Simulation summary

Zr(NEtMe)4 adsorbed on Si0.5Ge0.5(100)-(2×1), with one Cl on each dimer atom, adsorbed without dissociation, 0.41/nm² by r2SCAN+rVV10 (remark: the gap nearly closes, so it's sensitive to the cell and method; one random arrangement of the alloy) -> shortest nonbonded distance from adsorbate Zr to surface Cl 4.04 Å, largest change in Zr-N bond length on adsorption -0.014 Å, largest change in C-H bond length on adsorption 0.011 Å
α-cristobalite SiO2(101) with 4.9 Q³ silanols/nm², C atom (in a molecule with no bond to the surface; bonded to 3 H and C) of intact adsorbed BuNH2, adsorbate coverage of 0.61 per nm² by r2SCAN ΔSCF on r2SCAN+rVV10 geometries (remark: not checked against measurements) -> core-level C 1s binding-energy shift (relative to C bonded to 3 H and C in gaseous BuNH2) -0.30 eV, initial-state part of the C 1s shift (relative to C bonded to 3 H and C in gaseous BuNH2) 0.31 eV, final-state (screening) part of the C 1s shift (relative to C bonded to 3 H and C in gaseous BuNH2) -0.61 eV
loss of H⁺ from [Zn(OH)3(H2O)]⁻ to give [Zn(OH)4]²⁻ in aqueous solution by ωB97M-V/SMD//B3LYP-D4 with 12 explicit outer waters (remark: this method missed its lab check; the method's mean absolute error on like measurements is 1.6 log units) -> pKa at 25 °C 11.9, standard Gibbs energy of reaction at 25 °C 68.2 kJ/mol
[Pd(C2H3N3)(H2O)3]2+ in water, square planar, singlet, ligand bound by 1 ring N, protonated at ring N; ligand, in any protonation state: 1,2,4-triazole by B3LYP-D4/C-PCM with no outer waters -> O-H bond length of the most positive H 0.975 Å, zero-point energy 366.7 kJ/mol, coordination number of Pd 4
reaction of IrH(CO)4 with SiH4 to form Ir(SiH3)(CO)4 and H2 in the gas phase by ωB97M-V//ωB97X-D3(BJ) (remark: not checked against measurements) -> reaction enthalpy at 298 K -21.7 kJ/mol, Gibbs energy of reaction at 100 °C and 1 bar -13.5 kJ/mol, Gibbs energy of reaction at 200 °C and 1 bar -11.2 kJ/mol, Gibbs energy of reaction at 300 °C and 1 bar -9.0 kJ/mol, Gibbs energy of reaction at 400 °C and 1 bar -7.1 kJ/mol
single gas-phase pair of neutral Y and Ir atoms, lowest-lying state found, measured from the free-atom dissociation limit by scalar-relativistic CCSD(T) (remark: not checked against measurements) -> interaction energy (0.35 Å apart) 10145.0 eV, interaction energy (0.4 Å apart) 6979.8 eV, interaction energy (0.7 Å apart) 1063.3 eV, interaction energy (0.9 Å apart) 380.8 eV, interaction energy (1 Å apart) 229.7 eV
reaction CH3CHC* → CH2CHC* + H* on Si-terminated ZrSi2(021) (axes c < a < b) by rev-vdW-DF2 -> C-H distance in the transition state (breaking bond) 1.71 Å, magnitude of the transition state's imaginary frequency (rigid slab) 888 cm-1, net Bader charge on the adsorbate in the transition state -1.75 e, zero-point correction to the forward barrier -0.16 eV
an isolated pair of neutral Kr and Re atoms, lowest electronic state found, head-on collision, by centre-of-mass energy by scalar-relativistic r2SCAN (remark: not checked against measurements) -> distance of closest approach (at 300 eV) 0.936 Å, distance of closest approach (at 1000 eV) 0.689 Å, distance of closest approach (at 3000 eV) 0.509 Å
bare C54 TiSi2(001) surface, HfCl4 adsorbed on a full inhibitor layer of acetylacetone (enol) (bound by Hacac → C5H7O2* + H*; 2.6 per nm²), less one molecule per cell,, 1.57 nm² periodic slab, gas held at 10 Pa by transition-state theory on r2SCAN+rVV10 (remark: not checked against measurements; the slab has a lower form; with estimated vibrations) -> log10 of the equilibrium fractional coverage by the intact molecule, ignoring reactions (250 °C) 0.0
HfF4(100), reaction Hf(CF3COO)2* + 2 F* → Hf vacancy + HfF2(CF3COO)2(g) at a top Hf atom (originally bonded to 6 F), lateral cell area of 1.52 nm² by HSE06-D3(BJ)//r2SCAN+rVV10 (remark: not checked against measurements) -> desorption energy of the etch product 4.13 eV
the gas-phase dissociation SeH(iPr) → SeH + iPr by r2SCAN-D4//ωB97X-D3(BJ) (remark: not checked against measurements) -> bond dissociation energy at 0 K 2.36 eV
zinc-blende InAs (space group F-43m), interstitial Cu, charge +1 by DFT (PBEsol) (remark: the host's gap nearly or wholly closes in this functional) -> on-site force constant of Cu (softest direction) 0.8 eV/Å², on-site force constant of Cu (intermediate direction) 3.7 eV/Å², on-site force constant of Cu (stiffest direction) 3.7 eV/Å²